Calculated properties

Nb3Co deposited on amorphous SiO2 was studied in r2SCAN (remark: a learned potential made the glass), where its effective work function equals 3.829 eV and its work function of the parted electrode equals 3.799 eV.
Within r2SCAN, W3Cr deposited on amorphous HfO2 (remark: a learned potential made the glass; this method failed a lab check: effective work function on HfO₂) is found to have an effective work function of 3.831 eV.
Within r2SCAN, largely disordered Pt3Lu deposited on amorphous HfO2 (remark: a learned potential made the glass; this method failed its lab check) is found to have an effective work function of 4.642 eV.
Within r2SCAN, W3Bi on amorphous HfO2 (remark: a learned potential made the glass; this method failed a lab check: effective work function on HfO₂) is found to have an effective work function of 4.206 eV.
largely disordered CrSr deposited on amorphous ZrO2, interfacial oxygen 2 nm⁻² was studied in r2SCAN (remark: a learned potential made the glass; this method failed its lab check), where its effective work function equals 3.371 eV.
Nb3Ba deposited on amorphous Al2O3 was studied in r2SCAN (remark: a learned potential made the glass; this method failed a lab check: effective work function on HfO₂), where its effective work function equals 3.216 eV.
crystalline Pd on amorphous ZrO2 with 7 O/nm² between them was studied in r2SCAN (remark: a learned potential made the glass; this method failed its lab check), where its effective work function equals 5.972 eV.
crystalline PtTc deposited on amorphous ZrO2, interfacial oxygen 2 nm⁻² was studied in r2SCAN (remark: a learned potential made the glass; this method failed its lab check), where its effective work function equals 4.867 eV.
crystalline ScTa deposited on amorphous ZrO2, interfacial oxygen 4.5 nm⁻² was studied in r2SCAN (remark: a learned potential made the glass; this method failed its lab check), where its effective work function equals 3.511 eV.
Within r2SCAN, largely disordered Al3Pt deposited on amorphous Al2O3 (remark: a learned potential made the glass; this method failed its lab check) is found to have an effective work function of 3.586 eV.
Within r2SCAN, Ti3Ru deposited on amorphous Al2O3 (remark: a learned potential made the glass; this method failed a lab check: effective work function on HfO₂) is found to have an effective work function of 3.671 eV.
MoW on amorphous ZrO2 was studied in r2SCAN (remark: a learned potential made the glass; this method failed a lab check: effective work function on HfO₂), where its effective work function equals 3.944 eV.
V3Si deposited on amorphous ZrO2 was studied in r2SCAN (remark: a learned potential made the glass; this method failed a lab check: effective work function on HfO₂), where its effective work function equals 3.973 eV.
Within r2SCAN, Zr3Ir deposited on amorphous SiO2 (remark: a learned potential made the glass) is found to have an effective work function of 3.547 eV, a work function of the parted electrode of 3.257 eV and a unrelaxed work of separation of 3.019 J/m².
crystalline MoNi deposited on amorphous ZrO2, interfacial oxygen 4.5 nm⁻² was studied in r2SCAN (remark: a learned potential made the glass; this method failed its lab check), where its effective work function equals 4.407 eV.
largely disordered MgSc deposited on amorphous HfO2, interfacial oxygen 4.5 nm⁻² was studied in r2SCAN (remark: a learned potential made the glass; this method failed its lab check), where its effective work function equals 3.313 eV.
Within r2SCAN, crystalline NiW deposited on amorphous HfO2, interfacial oxygen 2 nm⁻² (remark: a learned potential made the glass; this method failed its lab check) is found to have an effective work function of 4.379 eV.
largely disordered CuHf deposited on amorphous HfO2, interfacial oxygen 2 nm⁻² was studied in r2SCAN (remark: a learned potential made the glass; this method failed its lab check), where its effective work function equals 3.558 eV.
largely disordered Mg deposited on amorphous ZrO2, interfacial oxygen 2 nm⁻² was studied in r2SCAN (remark: a learned potential made the glass; this method failed its lab check), where its effective work function equals 3.367 eV.
Within r2SCAN, crystalline MoC deposited on amorphous Al2O3 (remark: a learned potential made the glass; this method failed its lab check) is found to have an effective work function of 4.139 eV.
Within r2SCAN, crystalline Nb3MoN4 deposited on amorphous HfO2, interfacial oxygen 2 nm⁻² (remark: a learned potential made the glass; this method failed its lab check) is found to have an effective work function of 4.293 eV.
Within r2SCAN, InIr deposited on amorphous HfO2 (remark: a learned potential made the glass; this method failed a lab check: effective work function on HfO₂) is found to have an effective work function of 3.996 eV.
crystalline Be deposited on amorphous ZrO2, interfacial oxygen 2 nm⁻² was studied in r2SCAN (remark: a learned potential made the glass; this method failed its lab check), where its effective work function equals 3.847 eV.
Mo3Pd deposited on amorphous HfO2 was studied in r2SCAN (remark: a learned potential made the glass; this method failed a lab check: effective work function on HfO₂), where its effective work function equals 4.093 eV.
Within r2SCAN, Bi3Co deposited on amorphous Al2O3 (remark: a learned potential made the glass; this method failed a lab check: effective work function on HfO₂) is found to have an effective work function of 4.309 eV.
crystalline Nb3Hf deposited on amorphous ZrO2, interfacial oxygen 7 nm⁻² was studied in r2SCAN (remark: a learned potential made the glass; this method failed its lab check), where its effective work function equals 3.739 eV.
Within r2SCAN, crystalline HfNbN2 deposited on amorphous Al2O3, interfacial oxygen 2 nm⁻² (remark: a learned potential made the glass; this method failed its lab check) is found to have an effective work function of 4.032 eV.
Within r2SCAN, Ta3Y deposited on amorphous ZrO2 (remark: a learned potential made the glass; this method failed a lab check: effective work function on HfO₂) is found to have an effective work function of 3.599 eV.
AlSc deposited on amorphous Al2O3 was studied in r2SCAN (remark: a learned potential made the glass; this method failed a lab check: effective work function on HfO₂), where its effective work function equals 3.530 eV.
FeZn on amorphous ZrO2 was studied in r2SCAN (remark: a learned potential made the glass; this method failed a lab check: effective work function on HfO₂), where its effective work function equals 3.837 eV.
Within r2SCAN, W3Ga deposited on amorphous SiO2 (remark: a learned potential made the glass) is found to have an effective work function of 4.327 eV, a work function of the parted electrode of 4.434 eV and a unrelaxed work of separation of 0.634 J/m².
crystalline MoTiC2 deposited on amorphous HfO2, interfacial oxygen 7 nm⁻² was studied in r2SCAN (remark: a learned potential made the glass; this method failed its lab check), where its effective work function equals 4.366 eV.